DFT results

Cu3AsS2Se2 [Fmm2, No. 42], +2.4% biaxial strain in the (100) plane
functional: DFT-HSE06
DOS within ~0.2 eV of E_F: 0.029 states/eV per atom

Fe3Co4Pt3 [P3m1, No. 156]
functional: DFT-PBEsol
a: 2.631 Å
lattice parameter c: 20.78 Å
crystallographic density D_x: 13.18 g/cc
average distance from each atom to its closest neighbor: 2.523 Å

CuIn3P2Te2 [P-4m2, No. 115]
functional: DFT (LDA)
bulk modulus B: 63 GPa

Ru2AgCu3 [Amm2, No. 38], +1.5% uniaxial strain along [001]
functional: PET-OMat-S (machine-learned potential)
cell volume per atom: 13.8 A^3/atom

stannite-type Cu2CdSnTe4, +3% uniaxial strain along [100]
functional: SOGGA
strain energy E_s: 2.746 meV per atom
stress along the uniaxial loading direction (positive for tension): 1.051 GPa

PtMn [P4/mmm], +0.75% uniaxial strain along [100]
functional: DFT-PBEsol
crystallographic density D_x: 14.88 g/cc
average distance from each atom to its closest neighbor: 2.679 Å
minimum distance from Pt to its nearest neighbors: 2.679 Å
largest Pt–ligand distance in the first coordination shell: 2.762 Å
average strain perpendicular to the loading direction: -0.176 %

NpH3 [P-3m1], +2.4% biaxial strain in the (0001) plane
functional: DFT-PBEsol
relative change in the (0001) interplanar spacing: -0.715 %

Mo2S2SeTe [P21/m, No. 11]
functional: DFT-PBEsol
calculated VBM–CBM gap: 0.00 eV